Computed values

With r²SCAN, we obtain for Sc2IrGa6 in Cmmm a computed band gap including spin-orbit coupling of 0.00 eV. Calculations on Y3SnN2 in P63/mmc with HSE06 yield a computed band gap including spin-orbit coupling of 0.00 eV. With HSE06, we obtain for Ca4TiSn3Si4O20 in P-1 a computed band gap including spin-orbit coupling of 5.15 eV. With HSE06, we obtain for Mg4AuBi in P4/mmm a computed band gap including spin-orbit coupling of 0.00 eV. With r²SCAN, we obtain for CaEu2ReO6 in P21/c a computed band gap including spin-orbit coupling of 0.00 eV. With r²SCAN, we obtain for AcCoPH in P4/nmm a computed band gap including spin-orbit coupling of 0.00 eV. With r²SCAN, we obtain for AgNiTe in P4/nmm a computed band gap including spin-orbit coupling of 0.00 eV. Calculations on CaAuAs in P63/mmc with HSE06 yield a computed band gap including spin-orbit coupling of 0.00 eV. Calculations on La2Ir7Al12 in P-6 with r²SCAN yield a computed band gap including spin-orbit coupling of 0.00 eV. Calculations on In3SnO6 in R-3 with HSE06 yield a computed band gap including spin-orbit coupling of 0.00 eV. With r²SCAN, we obtain for YBi2O4Te in P4/mmm a computed band gap including spin-orbit coupling of 0.00 eV. With r²SCAN, we obtain for WPd2Pt3 in Cmmm a computed band gap including spin-orbit coupling of 0.00 eV. With r2SCAN+rVV10, we obtain for K2Cu5Te5 in Cmcm a computed band gap including spin-orbit coupling of 0.00 eV. Calculations on Sr4Au2O in I4/mmm with HSE06 yield a computed band gap including spin-orbit coupling of 0.00 eV. Calculations on MnTeS in P3m1 with r2SCAN+rVV10 yield a computed band gap including spin-orbit coupling of 0.00 eV. Calculations on VW4Si10 in I4/mmm with r²SCAN yield a computed band gap including spin-orbit coupling of 0.00 eV.